Simulation summary

formula & symmetry & case & method & remark & result \\
\hline
cubic ZrRb$_2$I$_6$ & Fm$\bar{3}$m, #225 & - & r²SCAN & doubtful & electron band mass 1.17 mₑ \\
tetragonal Ca$_4$CsP$_2$As & P4/mmm, #123 & - & MACE-MPA-0 (machine-learned potential) & - & ΔH$_f$ -0.91 eV per atom \\
orthorhombic Pd$_3$V & Fmmm, #69 & - & WC & - & mean density of states in a window of roughly ±0.4 eV centred on E$_F$ 0.922 states/eV per atom; electron spin polarization in an energy window around E$_F$ 23.07 %; maximum site-projected spin moment 0.506 μ_B \\
tetragonal VCa$_2$O$_4$ & I4/mmm, #139 & - & r2SCAN+SOC & - & mean density of states in a window of roughly ±0.2 eV centred on E$_F$ 0.270 states/eV per atom; maximum site-projected spin moment 0.958 μ_B; largest orbital moment magnitude on any atom 0.025 μ_B \\
orthorhombic ZnCa$_2$O$_3$ & Immm, #71 & - & BEEF-vdW & - & average volume per atom 13.6 Å3/atom \\
tetragonal AlInSi$_2$ & P4/mmm, #123 & - & PET-MAD-S 1.6 (machine-learned potential) & - & compression modulus 56 GPa \\
tetragonal TiHfSi & I4/mmm, #139 & - & GGA-PBEsol & - & mean density of states in a window of roughly ±0.2 eV centred on E$_F$ 0.845 states/eV per atom; Hill-averaged shear modulus G$_H$ 71.86 GPa; Young's modulus (Voigt–Reuss–Hill average) 185.0 GPa; C$_{11}$ 188.2 GPa; C$_{12}$ 143.0 GPa; C$_{13}$ 83.85 GPa \\
monoclinic SnCO$_2$Cl & C2/m, #12 & - & r²SCAN & - & directionally averaged hole effective mass (harmonic mean) 1.108 mₑ \\
triclinic InCuNiPd & P$\bar{1}$, #2 & - & SevenNet-0 (machine-learned potential) & - & average volume per atom 14.6 Å3/atom \\
MgZnSc4O8 & R3m & - & r²SCAN & - & minimum optical phonon frequency ω$_{min}$ at the Γ point (imaginary modes negative) 144.3 1/cm; lattice thermal conductivity (κ$_{xx}$ + κ$_{yy}$ + κ$_{zz}$)/3 at 300 K 14.18 W/m-K; lattice contribution to the thermal conductivity normal to the c axis at 300 K 15.07 W/m-K; c-axis lattice thermal conductivity at 300 K 12.40 W/m-K; lattice thermal conductivity (κ$_{xx}$ + κ$_{yy}$ + κ$_{zz}$)/3 at 300 K with one isotope per element 14.33 W/m-K \\
rhombohedral Ba$_4$N$_2$HI & R$\bar{3}$m, #166 & +0.75% axial strain in the [0001] direction & r²SCAN & - & minimum optical phonon frequency ω$_{min}$ at the Γ point (imaginary modes negative) 23.99 1/cm; average high-frequency dielectric constant 5.656; directionally averaged long-wavelength refractive index 2.378 \\
Mg2NbPd3 & P4/mmm & - & GGA-PBEsol & - & compression modulus 133 GPa \\
Ti3MoSi2 & Fmm2 & +1% uniaxial strain along [010] & HSE & - & average volume per atom 15.0 Å3/atom \\
tetragonal Sc$_4$AsS$_3$ & I4/mmm, #139 & - & r2SCAN+rVV10 & - & average volume per atom 18.2 Å3/atom \\
L10 PtCo & P4/mmm, #123 & +1.2% axial strain in the [110] direction & BEEF-vdW & - & minimum optical phonon frequency ω$_{min}$ at the Γ point (imaginary modes negative) 143.6 1/cm \\
tetragonal Ag$_2$PdLiZr$_8$ & I4/mmm, #139 & under +3% shear between [100] and [001] & HSE & - & mean density of states in a window of roughly ±0.4 eV centred on E$_F$ 0.480 states/eV per atom; strain energy 3.316 meV atom⁻¹; stress in shear 1.740 GPa \\
trigonal ZrSc$_2$SrO$_6$ & P$\bar{3}$m1, #164 & - & r²SCAN & doubtful & directionally averaged hole effective mass (harmonic mean) 1.946 mₑ \\
Zr2AgAl & P4/mmm & +1% uniaxial strain along [110] & r²SCAN & - & Fermi velocity averaged over the Fermi surface 3.590 10⁵ m/s; strain energy 0.493 meV atom⁻¹; uniaxial stress (+ tensile, − compressive) 1.005 GPa \\
trigonal Cd$_4$Sn$_2$SeTe$_5$ & P3m1, #156 & cell parameters taken from Sn$_2$Ge$_4$SeTe$_5$ & PET-MAD-S 1.6 (machine-learned potential) & - & minimum optical phonon frequency ω$_{min}$ at the Γ point (imaginary modes negative) 19.62 1/cm \\
tetragonal InCr$_2$ & I4/mmm, #139 & - & PBEsol+DMFT & - & largest local d moment surviving at long times in the paramagnet 0.387 μ_B; max. instantaneous d moment 2.048 μ_B; effective mass enhancement 1.457 \\
monoclinic PdGeTe$_4$ & P2/m, #10 & - & HSE & doubtful: it includes the strain energy of another functional's geometry & ΔH$_f$ -0.13 eV per atom \\
cubic Ga$_3$AlPd$_4$ & Im$\bar{3}$m, #229 & - & MS-PBEl & - & ΔH$_f$ -0.71 eV per atom \\
tetragonal Al$_6$RuTi & P4/mmm, #123 & - & PET-OMAD-S (machine-learned potential) & - & C$_{44}$ 82.85 GPa; polycrystalline Poisson's ratio ν (Hill average) 0.303; isotropic aggregate V$_P$ 6.462 km/s; transverse sound velocity v$_t$ of the polycrystalline aggregate 3.438 km/s; θ$_D$^el 466.1 K \\
monoclinic Au$_5$V & P2/m, #10 & biaxially strained by +0.75% in the (001) plane & HSEsol & - & average volume per atom 16.9 Å3/atom \\